Computed values

Compound  System  Method  Remark  Hafnium–oxygen bond length to the surface before the kick [Å]  Mean Hf-F bond length between it and the substrate before the kick [Å]  r(Hf–F) within the group, before the kick [Å]  Total Bader charge of the group before recoil [e]  QTAIM charge of the kicked Hf atom prior to the kick [e]  Average Bader charge on the bonded F neighbours prior to recoil [e]
initially clean amorphous HfO2 in which O is replaced by 2 F, 7.5 per square nanometre  recoil ejection of HfF from the surface, kick along the outward normal to the group HfF as a whole, which has 1 Hf-O and 5 Hf-F bonds to the surface and whose Hf lies 2.21 Å below the highest atom, 1.19 nm² cell at 0 K  r2SCAN  a learned potential made the glass  2.10  2.12  1.88  2.15  2.80  -0.74